r2SCAN run on YTa3N6 [P2_1/m, No. 11] finished: mass per unit volume = 9.11 g/cc, energy relative to competing phases = -4 meV per atom, cohesive energy (E_coh) = 7.11 eV per atom
r2SCAN run on Mg2BeSi3N6 [Pna21] finished: mass per unit volume = 3.18 g/cc, energy relative to competing phases = 43 meV per atom, cohesive energy (E_coh) = 5.50 eV per atom
r2SCAN run on Sr2NiPd3 [R-3m] finished: mass per unit volume = 7.93 g/cc, energy relative to competing phases = 61 meV per atom, cohesive energy (E_coh) = 3.90 eV per atom, density of states at the Fermi level = 0.53 per eV per atom
r2SCAN run on Nb6Mo2CN [Fm-3m, No. 225] finished: mass per unit volume = 8.27 g/cc, energy relative to competing phases = 373 meV per atom, cohesive energy (E_coh) = 6.40 eV per atom, density of states at the Fermi level = 1.36 per eV per atom
r2SCAN+rVV10 run on NbP2Se7 [F222, No. 22] finished: mass per unit volume = 4.40 g/cc, energy relative to competing phases = 11 meV per atom, cohesive energy (E_coh) = 3.63 eV per atom
r2SCAN run on CuSi3 [Pmma, No. 51] finished: mass per unit volume = 3.49 g/cc, energy relative to competing phases = 44 meV per atom, cohesive energy (E_coh) = 4.46 eV per atom, density of states at the Fermi level = 0.10 per eV per atom
r2SCAN+rVV10 run on Cu3SnO4 [P-1, No. 2] finished: mass per unit volume = 6.36 g/cc, energy relative to competing phases = 79 meV per atom, cohesive energy (E_coh) = 4.46 eV per atom
r2SCAN+rVV10 run on Ag3ScZrTe5 [P-1, No. 2] finished: mass per unit volume = 6.83 g/cc, energy relative to competing phases = 20 meV per atom, cohesive energy (E_coh) = 3.92 eV per atom, density of states at the Fermi level = 0.02 per eV per atom
r2SCAN run on La2Ge2VN5 [C2/c, No. 15] finished: mass per unit volume = 5.49 g/cc, energy relative to competing phases = 121 meV per atom, cohesive energy (E_coh) = 5.39 eV per atom
r2SCAN run on NiPd6Sb [P4/nmm, No. 129] finished: mass per unit volume = 11.30 g/cc, energy relative to competing phases = 42 meV per atom, cohesive energy (E_coh) = 4.17 eV per atom, density of states at the Fermi level = 0.60 per eV per atom
r2SCAN run on AgAl3O5 [P21/m] finished: mass per unit volume = 4.98 g/cc, energy relative to competing phases = 32 meV per atom, cohesive energy (E_coh) = 5.87 eV per atom
r2SCAN+rVV10 run on β-bismuth oxide finished: mass per unit volume = 9.25 g/cc, cohesive energy (E_coh) = 4.06 eV per atom [observed: density 9.14 g/cm³ (β, tetragonal); Bi2O3 (P21/c): cohesive energy 3.61 eV per atom (heats of formation)]
r2SCAN run on K4LiSn2N3 [P1, No. 1] finished: mass per unit volume = 2.54 g/cc, energy relative to competing phases = 72 meV per atom, cohesive energy (E_coh) = 2.81 eV per atom
r2SCAN run on Y2MnFeCo2Si4 [P-4m2] finished: mass per unit volume = 5.77 g/cc, energy relative to competing phases = 2 meV per atom, cohesive energy (E_coh) = 5.11 eV per atom, density of states at the Fermi level = 0.38 per eV per atom
r2SCAN+rVV10 run on Nb3MnP4 [P-6m2, No. 187] finished: mass per unit volume = 6.16 g/cc, energy relative to competing phases = 14 meV per atom, cohesive energy (E_coh) = 5.72 eV per atom, density of states at the Fermi level = 0.27 per eV per atom
r2SCAN+U run on LiCuMgCrO4 [P2/m, No. 10] finished: mass per unit volume = 4.74 g/cc, energy relative to competing phases = 41 meV per atom
r2SCAN run on NbCu4 [P6_3/mmc, No. 194] finished: mass per unit volume = 8.76 g/cc, energy relative to competing phases = 211 meV per atom, cohesive energy (E_coh) = 4.20 eV per atom, density of states at the Fermi level = 0.55 per eV per atom
r2SCAN run on YAlO3 [Pnma] finished: mass per unit volume = 5.35 g/cc, energy relative to competing phases = -2 meV per atom, cohesive energy (E_coh) = 6.89 eV per atom [observed: density 5.35 g/cm³ (orthorhombic, single crystal, undoped)]
r2SCAN run on RbTlFeCrVO5(PO4) [C2/m, No. 12] finished: mass per unit volume = 4.69 g/cc, energy relative to competing phases = 24 meV per atom, cohesive energy (E_coh) = 5.18 eV per atom
r2SCAN+rVV10 run on Ba2Mn2BeAs2Te2 [P-4m2, No. 115] finished: mass per unit volume = 5.70 g/cc, energy relative to competing phases = 98 meV per atom, cohesive energy (E_coh) = 3.99 eV per atom
r2SCAN+rVV10 run on Lu2SnO4 [P212121] finished: mass per unit volume = 8.86 g/cc, energy relative to competing phases = 119 meV per atom, cohesive energy (E_coh) = 6.54 eV per atom
r2SCAN run on InAlSe2S [P61] finished: mass per unit volume = 4.27 g/cc, energy relative to competing phases = 8 meV per atom, cohesive energy (E_coh) = 3.73 eV per atom
r2SCAN+U run on NiPtGeO5 [P-1, No. 2] finished: mass per unit volume = 8.40 g/cc, energy relative to competing phases = 35 meV per atom
r2SCAN run on Sn6Ge [P4/mmm, No. 123] finished: mass per unit volume = 6.85 g/cc, energy relative to competing phases = 240 meV per atom, cohesive energy (E_coh) = 3.11 eV per atom, density of states at the Fermi level = 0.52 per eV per atom